DFT results

dissociation of adsorbed Mo(CH₂CHCHCH₂)₃ into adsorbed Mo(CH₂CHCHCH₂)₂(CH₂CHCHCH) and H on CH₂CHCHCH₂-precovered Mo(110) (1.7 CH₂CHCHCH₂ per nm²), 1.75 nm² cell by harmonic transition-state theory on r²SCAN+rVV10//rev-vdW-DF2 (remark: the same calculation in rev-vdW-DF2 missed its lab check on clean surfaces' barriers; any barrier to entering the layer is left out; may be too fast, as any rise to the separated fragments isn't counted) => log10 of the reaction probability per collision from the gas (300 °C, if the layer doesn't block it) 0.0
O₂(ad) → 2 O(ad) on the hfac-precovered Rh(211) surface, 1.7 hfac per nm², 1.78 nm² cell, hfac: hexafluoroacetylacetonate by harmonic transition-state theory on r²SCAN+rVV10//rev-vdW-DF2 (remark: the same calculation in rev-vdW-DF2 missed its lab check on clean surfaces' barriers; the layer has a lower arrangement that the search missed; the search may have missed a lower arrangement of the layer; any barrier to entering the layer is left out; the slab's lower magnetic state isn't used) => log10 of the reaction probability per collision from the gas (300 °C, if the layer doesn't block it) 0.0